With r²SCAN, we obtain for AgPbF3 (R3c, no. 161) a static relative permittivity of 14.9.
With r2SCAN, harmonic, we obtain for Co2NiBe2B (Cmcm, no. 63) (element: Ni) a r2SCAN rms vibrational amplitude of Ni per Cartesian direction at 298 K of 0.055 Å.